First-principles data

r2SCAN on r2SCAN+rVV10 geometries gives an N atom (in a molecule with no bond to the surface; bonded to 2 C and Mo; accepting an H bond from O; one of 2 alike) of intact adsorbed Mo(NtBu)2(NMe2)2 on silanol-terminated SiO2 (α-cristobalite, (101) face) with 4.9 single ≡Si–OH sites per nm² (surface coverage 0.61 nm⁻²) a net Bader charge of the nitrogen atom in the ground state of -1.21 e, a N Bader charge (core-hole state, incl. hole charge) of -1.16 e, a gain in QTAIM electron population of the adsorbate due to the core hole (exaggerates the charge transfer) of 0.07 and a range of initial-state N 1s core-level shifts among like atoms (max − min) of 0.15 eV.
DD-r2SCAN gives the Tc_Si defect in β-Si3N4 (net spin moment: 2 μB for charge +1, 1 μB for charge 0) (remark: such values missed their lab check) a vertical emission energy for radiative capture of an electron by the defect in charge state +1 of 4.11 eV, a vertical defect-to-conduction-band transition energy, initial charge 0 of 5.35 eV, a vertical PL energy, valence band hole captured by the defect at q = 0 of 1.60 eV and a vertical photoionisation energy for hole release from charge state +1 of 2.84 eV.
ωB97M-V/C-PCM//B3LYP-D4 gives the Sn-O hydrolysis step in acidic wet etching of SnO2 (modeled by the Sn(OH)3-OSn(OH)3 cluster) with aqueous H3O⁺ (reactants plus 6 explicit H2O, etchant conc. 1 M, hydrolysis route) (remark: this method missed its lab check; the metal has fewer neighbors than in many solids, so may react far more easily than its film; the metal may hold too few waters; ωB97M-V's barriers on metals are below measured ones; forms with a further bridge, which can be much lower, were left out) a Gibbs free energy barrier at 25 °C (largest rise from the reactants or any preceding minimum) of 75.5 kJ mol⁻¹ and a log10 of the pseudo-first-order Eyring rate constant per bond in s⁻¹ at 25 °C and 1 mol/L etchant of -0.4.
r2SCAN+rVV10 predicts that initially bare m-WO3(001) after substitution of 3.7 O/nm² by 2 F per O removed (cell area 1.08 nm²) (remark: a rebuilt layer, which a real surface needn't reach) has a VBM of the upper half of the slab vs. vacuum of -9.51 eV and a vacuum-referenced CBM projected on the upper half of the slab of -7.15 eV.
r2SCAN+rVV10 gives GaN:Gd (33.3 cat%), layered hexagonal structure with the layers fixed flat (epitaxially strained to the (0001) plane of the wurtzite phase at -2% biaxial strain, single Ga32Gd16N48 SQS) an ECN of Ga of 3.2, a mean bond distance of Ga to its bonded neighbours of 1.883 Å, an ECN of Gd of 4.0, a mean bond distance of Gd to its bonded neighbours of 2.257 Å, an ECN of N of 2.7 and a mean bond distance of N to its bonded neighbours of 1.924 Å.
LC-ωPBE-D3(BJ)/SMD//B3LYP-D4 gives the aqueous cleavage of the Si-H bond of SiF3-H by acid hydrolysis with H3O⁺ (3 further explicit waters, etchant at 1 mol/L, associative path) (remark: this method missed its lab check; the change with temperature is unreliable; probably too high, as the hydronium must stay beside the bond) a log10 of the pseudo-first-order Eyring rate constant per bond in s⁻¹ at 80 °C and 1 mol/L etchant of -4.5 and a log10 of the pseudo-first-order Eyring rate constant per bond in s⁻¹ at 160 °C and 1 mol/L etchant of -3.1.
rev-vdW-DF2 predicts that Ir(cyclo[CCHCHCHCH])(C2H4)2* on the Ir(100) surface (remark: an adsorbate's ring lies on the surface, and has nearly left its metal) has a shortest iridium-iridium bond from adsorbate to surface of 2.61 Å, a minimum adsorbate–surface C–Ir distance of 2.05 Å, a longest iridium-carbon bond length in the adsorbate of 2.17 Å, a longest intra-adsorbate C-C bond length of 1.52 Å and a C-H bond length of the adsorbed species of 1.16 Å.
r2SCAN+rVV10 predicts that GeH4(ads) on bare monoclinic-phase HfO2(001) (molecularly adsorbed at 0.95 per nm²) (remark: not checked against measurements; the surface is metastable, as it has a lower form; at best metastable, as a reacted form is lower in r2SCAN+rVV10) has an adsorption energy (negative if bound) of -0.55 eV.
optB86b-vdW on r2SCAN geometries predicts that vacancy-mediated migration of Bi in W [Im-3m] (substituting for W, as a complex with a vacant W site) (remark: the same calculation in r2SCAN missed its lab check on differences between solutes) has a Q with thermal equilibrium vacancies of 4.42 eV and an Ea for diffusion at constant cv of 1.15 eV.
r2SCAN with semicore states gives an O atom (bonded to 3 Ga and 1 Zn at 1.89 to 2.26 Å) in a-In–Ga–Zn–O with cation ratio In:Ga:Zn = 1:4:1 (quenched sample no. 8, free of defects) (remark: such values missed their lab check; a learned potential made the glass; the sign means little, as η is near 1) a C_Q (e²qQ/h) of ¹⁷O of 2.73 MHz.
HSE06 predicts that the O-site F dopant in a-InGaZnO4 (270 K/ps quench) (mean over sites, EF = Ec, versus ½F2 and ½O2) (remark: a learned potential made the glass; not checked against measurements) has an E_form, charge state +1 of -0.81 eV.
r2SCAN+rVV10 predicts that polar Pca2₁ Hf0.5Zr0.5O2 containing Ca on 6.25% of cation sites together with compensating O-site vacancies on 3.12% of O sites ((111) thin film, in-plane biaxial strain -2%, one Hf15Zr15Ca2O62 quasirandom supercell, homogeneous ferroelectric switching along the Pbcm path in which O²⁻ penetrates the cation planes) (remark: not checked against measurements) has a ferroelectric switching barrier of 127.7 meV per formula unit, a ΔE between final and initial polarization states, E_final − E_initial, with dopants kept on their original sites of 2.4 meV per formula unit, a spontaneous polarization Ps (half the switched charge along c) of 63.2 μC cm⁻² and a spontaneous polarization along the film normal of 37.6 μC cm⁻².
HSE06 on r2SCAN geometries predicts that an H atom (neighbours Zn at 1.73 Å (which has 4 O), In at 1.96 Å (5 O); nearest O at 2.51 and 2.61 Å) at an O vacancy holding one H (charge -1; as H on metal; the missing O was bonded to 1 In, 1 Ga and 1 Zn; nearest metals Zn at 1.5 Å, In at 2.1 Å, Ga at 2.5 Å, Zn at 3.3 Å and Zn at 3.4 Å) in a-In–Ga–Zn–O with cation ratio In:Ga:Zn = 5:1:3 (remark: such values missed their lab check, which had only other elements; a learned potential made the glass; it may ionize in a larger cell; metals trap two of the electrons, and in HSE06 such forms are almost never as stable as charge +1) has a ²H quadrupole coupling constant C_Q of 0.037 MHz and a ηQ of 0.86.
r2SCAN predicts that B substituting for Si at the metastable form of the coincidence interface of Si-terminated NiSi2(111) with N-terminated TiN(111) (Γ = 1/0.88 atoms/nm², 7:12 interface supercell, twisted by 10.9°, TiN lattice strained -2.8% and -2.8%) (remark: this method missed its lab check; an idealized interface, with no sites tried inside the TiN; the clean interface may be only metastable; the fracture surfaces are metastable; the conductor would break within itself first) has a change in Griffith work of interfacial separation per solute atom (Rice-Wang, negative if embrittling), solute on the NiSi2 fracture surface of 0.88 eV and a change in Griffith work of interfacial separation due to the solute, per unit area, solute on the NiSi2 free surface after cleavage of 0.16 J/m^2.
r2SCAN gives Mg_In–P_In in cubic InP [F-43m] (charge 0, C1 symmetry, local vibrational mode: the 7th highest of 12 found about its light atoms, mostly of atoms other than the defect's P and Mg, in a phonon gap) (remark: its lab check passed, but had no case like this; further local modes may be missing) a mode frequency (harmonic) of 264 cm⁻¹.
RPBE//rev-vdW-DF2 predicts that Rh(hfac)* → Rh(CF3C(O)CC(CF3)O)* + H* over Rh(100), hfac being hexafluoroacetylacetonate (hfac: hexafluoroacetylacetonate) (remark: this method puts whole depositions too far uphill; a bond is so stretched that an adsorbate may be little more than its pieces; a ligand is bound by another atom than usual) has a ΔEr (each adsorbed species calculated separately) of 0.02 eV.
HISS predicts that Cd_Ga–V_Ga in alpha-GaN (net spin moment: 2 μB for charge -2, 1 μB for charge -3) (remark: the pair isn't bound at some charges) has a total mass-weighted distortion ΔQ (-2/-3) of 1.75 amu^½ Å and a peak atomic displacement for the -2/-3 charge-state pair of 0.11 Å.
r2SCAN with HSE06 band edges predicts that interstitial Au in B-Nb2O5 [C2/c] (remark: a lower state may be missing; spin-orbit coupling matters here, and is left out; less sure for a partly filled d or f shell; the host's gap is unsure) has a charge-state transition level (+3/+1) referenced to the VBM of 1.85 eV and a charge-state transition level (+3/+1) under the CBM of 2.21 eV.
DD-RSH-CAM predicts that the N_i defect in 2H-MoTe2 (remark: not converged with the cell's size; a lower state may be missing; this method missed its lab check) has a charge-state transition level (0/−1) referenced to the VBM of 0.80 eV and a charge-state transition level (0/−1) under the CBM of 0.34 eV.
r2SCAN with HSE06 band edges predicts that the Pt_Al defect in luzonite Ga0.75Al0.25As [P-43m] (chemically ordered alloy) (remark: a lower state may be missing; unreliable, as a larger cell changes the relaxation energy greatly) has a reorganisation energy λ for hole capture by a centre of charge -1 of 0.19 eV and a mean phonon energy of the q → q + 1 hole-capture transition with q = -1 of 19 meV.
r2SCAN ΔSCF on r2SCAN+rVV10 geometries gives a surface S atom (bonded to H, and to 2 O of the adsorbate; 0.9 Å above the adsorbate-free surface's top heavy atom) beside reacted O3 (split into HO2 (with H from the slab, on S) and HOS (with SH from the slab, on Zn)) on sphalerite-type ZnS(110) with one H2S for each top-layer Zn, one third of them dissociated into SH and H (surface coverage 0.82 nm⁻²) (remark: its lab check passed, but had no case like this; the surface is metastable, as it has a lower form; other products may be lower; less sure, as electrons probably drifted into a level that the hole pulls down) a S 2p3/2 BE (vs. E_vac of the adsorbate-free surface, one-point calibration to experiment) of 172.29 eV, a S 2p3/2 BE shift from the substrate signal of 5.92 eV and a final-state contribution to the S 2p3/2 core-level shift relative to the substrate peak of 1.27 eV.
harmonic transition-state theory on r2SCAN+rVV10//rev-vdW-DF2 gives the reaction Ru(dmpd)* → Ru* + dmpd* on Ru(10-15) precovered with 13.3 O per nm² (1.35 nm² cell, dmpd: 2,4-dimethylpentadienyl) (remark: the same calculation in rev-vdW-DF2 missed its lab check on clean surfaces' barriers; the surface itself rearranges; the layer rearranges into a higher form than its reference, and a lower one may exist; the search may have missed a lower arrangement of the layer; only an estimate, as no saddle converged) a lg(k_fwd/s⁻¹) at 200 °C of -24.8, a lg(k_fwd/s⁻¹) at 300 °C of -18.2 and a lg(k_fwd/s⁻¹) at 400 °C of -13.5.
r2SCAN+rVV10//rev-vdW-DF2 predicts that solid Os(tmeda)(acac)2 (molecular solid, space group: P-1, formula units per primitive cell: 2, packing: hypothetical, from the Ru analog) (remark: the same calculation in rev-vdW-DF2 missed its lab check on differences between like compounds) has a static energy of sublimation ΔE_sub, phonons and molecular vibrations excluded of 142.9 kJ mol⁻¹ and a heat of sublimation at 298 K (approximated as static energy − 2RT) of 137.9 kJ mol⁻¹.
r2SCAN gives polar Pca2₁ Hf0.5Zr0.5O2 with cation-site fractions of 3.12% Sc and 3.12% P (zero stress, single Hf15Zr15ScPO64 SQS, lowest-energy unconstrained switching path found, 32 f.u. reversed) (remark: not checked against measurements) a ferroelectric switching barrier of 38.2 meV per formula unit.